LDA gives MgGePAs (space group I2_12_12_1, orthorhombic) a heat of formation of -0.3 eV per atom.

LDA predicts that BaCaNi (space group P21/m) has a heat of formation of -0.1 eV per atom.

rev-vdW-DF2 gives ReZrSeTe3 (space group P3m1, trigonal) (remark: doubtful: it includes the strain energy of another functional's geometry) a heat of formation of -0.4 eV per atom.

r2SCAN gives In3BNSb3 (space group R3m, rhombohedral) a heat of formation of 0.3 eV per atom.

revTPSS gives Mo3Al2Si4 (space group C2) (remark: doubtful: it includes the strain energy of another functional's geometry) a heat of formation of -0.5 eV per atom.

PBEsol predicts that Zn2Hg2BeSe5 (space group I-4m2, tetragonal) has a heat of formation of -0.5 eV per atom.

BEEF-vdW gives WTaGeSi3 (space group P4mm, tetragonal) a heat of formation of -0.2 eV per atom.

PBEsol gives CoRhAg2Te8 (space group C2/m) a heat of formation of -0.2 eV per atom.

r2SCAN+D4+SOC predicts that Cd2ZnAl3La6 (space group Cmmm, orthorhombic) has a heat of formation of -0.4 eV per atom.

HSE06 predicts that HfZr3O (space group Pm-3m) (remark: doubtful: it includes the strain energy of another functional's geometry) has a heat of formation of -1.1 eV per atom.

r2SCAN predicts that LaMnCoP2 (space group I-4m2) has a heat of formation of -1.0 eV per atom.

r2SCAN+D3(BJ) predicts that Al2InTe3 (space group C2/m, monoclinic) has a heat of formation of -0.4 eV per atom.

PET-MAD-S 1.6 (machine-learned potential) gives Zn3Pt3Mg2 (space group Amm2, orthorhombic) a heat of formation of -0.7 eV per atom.

LDA predicts that GaB2As2Sb (space group Imm2, orthorhombic) (remark: doubtful: it includes the strain energy of another functional's geometry) has a heat of formation of 0.2 eV per atom.

PBEsol predicts that Fe2Mn4GeSi (space group P-4m2, tetragonal) (remark: doubtful) has a heat of formation of -0.3 eV per atom.

LDA predicts that Tl3AsO4 (space group P63) (remark: doubtful: it includes the strain energy of another functional's geometry) has a heat of formation of -1.1 eV per atom.

rev-vdW-DF2 predicts that TiSnTe6 (space group Pm) has a heat of formation of -0.2 eV per atom.

PBEsol gives PdV2 (space group Fd-3m, cubic) a heat of formation of -0.1 eV per atom.

r2SCAN predicts that CdK2Cl4 (space group C2/m, monoclinic) has a heat of formation of -1.9 eV per atom.

HSE06 predicts that SnFe2Mn (space group Fm-3m, cubic) (remark: not the ground state; doubtful) has a heat of formation of 0.3 eV per atom.

AM05 predicts that PtCo3Mo2 (space group P-6m2, hexagonal) (remark: doubtful: it includes the strain energy of another functional's geometry) has a heat of formation of 0.1 eV per atom.

LDA predicts that La2CN2O2 (space group P-3m1, trigonal) (remark: doubtful: it includes the strain energy of another functional's geometry) has a heat of formation of -2.3 eV per atom.

RPA@r2SCAN predicts that BaKAs (space group F-43m, cubic) has a heat of formation of -0.9 eV per atom.

BEEF-vdW gives Cu2HgTiTe4 (space group I-42m) a heat of formation of -0.2 eV per atom.